Computed values

HSE06 gives N-niobia a calculated Eg^dir of 3.48 eV. Measurements on Nb2O5 (orthorhombic, Pbam) find a band gap of 3.5 eV.
HSE06+D3 gives HfSnO3 (R-3) a calculated Eg^dir of 3.98 eV, a crystal density of 6.93 g cm⁻³ and an E_compound − E_competing phases of 171 meV per atom.
HSE06 gives Sc₂GeTe₄ (#166) a calculated Eg^dir of 1.53 eV.
HSE06 gives SrAg2SnSe4 (I222) a calculated Eg^dir of 1.02 eV.
HSE06 gives barium zinc tantalum oxide (#164) a calculated Eg^dir of 5.14 eV.
HSE06 gives SrCaSi (#62) a calculated Eg^dir of 0.86 eV.
r2SCAN gives tin(II) tungstate (#33) a calculated Eg^dir of 1.58 eV. Experiment gives SnWO4 (β, P213) an optical gap of 2.91 eV (powder, microcubes).
HSE06 gives AgScO₂ (#194) a calculated Eg^dir of 4.24 eV.